r²SCAN run on Zr2IrCu [Fm-3m] finished: mean atoms-in-molecules (AIM) charge on Zr = 1.57 e, mean atoms-in-molecules (AIM) charge on Ir = -2.37 e, mean atoms-in-molecules (AIM) charge on Cu = -0.77 e
r2SCAN+U run on F4 K1 Ti1 [Pnma, orthorhombic] finished: mean atoms-in-molecules (AIM) charge on K = 0.91 e, mean atoms-in-molecules (AIM) charge on Ti = 2.21 e, mean atoms-in-molecules (AIM) charge on F = -0.78 e
r2SCAN+rVV10 run on SrYCuTeS2 [Cmcm] finished: mean atoms-in-molecules (AIM) charge on Sr = 1.53 e, mean atoms-in-molecules (AIM) charge on Y = 1.96 e, mean atoms-in-molecules (AIM) charge on Cu = 0.24 e, mean atoms-in-molecules (AIM) charge on Te = -1.09 e, mean atoms-in-molecules (AIM) charge on S = -1.32 e
r²SCAN run on γ2-Mn5Al8 finished: mean atoms-in-molecules (AIM) charge on Mn = -0.60 e, mean atoms-in-molecules (AIM) charge on Al = 0.38 e
r2SCAN+U run on Cl8 Co3 Na2 [R-3m, rhombohedral] finished: mean atoms-in-molecules (AIM) charge on Na = 0.89 e, mean atoms-in-molecules (AIM) charge on Co = 1.28 e, mean atoms-in-molecules (AIM) charge on Cl = -0.70 e
r²SCAN run on La3 Y1 [C2/m, monoclinic] finished: mean atoms-in-molecules (AIM) charge on La = -0.04 e, mean atoms-in-molecules (AIM) charge on Y = 0.11 e
r2SCAN+rVV10 run on Au3 Cs2 Sb4 [Fmmm, orthorhombic] finished: mean atoms-in-molecules (AIM) charge on Cs = 0.76 e, mean atoms-in-molecules (AIM) charge on Au = -0.67 e, mean atoms-in-molecules (AIM) charge on Sb = 0.13 e
r²SCAN run on TaMo3 [P4/nmm] finished: mean atoms-in-molecules (AIM) charge on Ta = 0.59 e, mean atoms-in-molecules (AIM) charge on Mo = -0.20 e
r²SCAN run on Sc4MgZnGa2 [R-3m] finished: mean atoms-in-molecules (AIM) charge on Sc = 1.32 e, mean atoms-in-molecules (AIM) charge on Mg = 1.18 e, mean atoms-in-molecules (AIM) charge on Zn = -1.46 e, mean atoms-in-molecules (AIM) charge on Ga = -2.50 e
r²SCAN run on Al1 Co6 Ti1 [P4/mmm, tetragonal] finished: mean atoms-in-molecules (AIM) charge on Ti = 1.36 e, mean atoms-in-molecules (AIM) charge on Co = -0.55 e, mean atoms-in-molecules (AIM) charge on Al = 1.93 e
r²SCAN run on Al1 H1 O4 Sr3 [I4/mcm, tetragonal] finished: mean atoms-in-molecules (AIM) charge on Sr = 1.56 e, mean atoms-in-molecules (AIM) charge on Al = 2.53 e, mean atoms-in-molecules (AIM) charge on O = -1.62 e, mean atoms-in-molecules (AIM) charge on H = -0.73 e
r²SCAN run on Au3 In4 Sn1 Sr2 [P-4m2, tetragonal] finished: mean atoms-in-molecules (AIM) charge on Sr = 1.44 e, mean atoms-in-molecules (AIM) charge on Au = -1.18 e, mean atoms-in-molecules (AIM) charge on In = 0.21 e, mean atoms-in-molecules (AIM) charge on Sn = -0.20 e